Simulation summary

Within DFT (r2SCAN), Ni7P4 (nickel phosphide) (#187) is found to have a formation energy of -0.5 eV/atom.
Ba2GaGeN (#11) was studied in DFT (r2SCAN), where its shear modulus equals 25 GPa and its Young's modulus equals 64 GPa.